Task: estimate the vdW-DF-cx result for orthorhombic CeTe3 (space group No. 63).
Answer: net magnetic moment μ 0.14 μB/atom